HISS run on CaC2N2S2 (P-1), lead-on-calcium substitution (PbCa), site fraction 1/6 finished: calculated largest eigenvalue gap in the neighborhood of the Fermi level = 4.632 eV, calculated gap between the highest occupied and lowest unoccupied levels = 4.632 eV